Calculated properties

When the V_Te–In_Cd center in cubic CdTe is calculated with r²SCAN, the metastable transition level above valence band (+3/+2) is 0.14 eV, the metastable transition level above valence band (+2/+1) is 0.00 eV and the metastable transition level above valence band (0/-1) is 0.90 eV.
When the W_Hf–C_O center in baddeleyite-type HfO2 is calculated with HSE06 (remark: the host may rearrange around C_O–W_Hf(+7); C_O–W_Hf(+7) may not be converged; C_O–W_Hf can rearrange into a lower defect), the metastable transition level above valence band (+7/+6) is 1.77 eV and the metastable transition level below conduction band (+7/+6) is 3.92 eV.
When Ga on Si's site next to interstitial Li in α-quartz SiO2 (P3221) is calculated with HSE06 (remark: Ga_Si–Li_i(-2) can rearrange into a lower defect; the host may rearrange around Ga_Si–Li_i(-2); some electrons of Ga_Si–Li_i(-2) may be the host's own; Ga_Si–Li_i can rearrange into a lower defect), the metastable transition level above valence band (-1/-2) is 6.74 eV and the metastable transition level below conduction band (-1/-2) is 1.04 eV.
We ran HSE06 on the V_Si–C_Si center in beta-Si3N4 (remark: some electrons of C_Si–v_Si(-6) may be the host's own; C_Si–v_Si(-6) may not be converged; C_Si–v_Si can rearrange into a lower defect) and found that its metastable transition level above valence band (-5/-6) is 4.78 eV and its metastable transition level below conduction band (-5/-6) is 0.99 eV.